Calculated properties

[r2SCAN] Mg1 O6 Ta1 Te1 (P-31c, No. 163): EFG tensor eigenvalue Vzz for Mg = 0.31 ×10²¹ V/m², Mg quadrupolar asymmetry parameter ηQ = 0.00, magnitude of the Mg quadrupole coupling constant = 1.50 MHz, position of the highest-frequency peak in the magnesium NQR spectrum = 0.451 MHz, EFG tensor eigenvalue Vzz for Ta = 20.2 ×10²¹ V/m², Ta quadrupolar asymmetry parameter ηQ = 0.00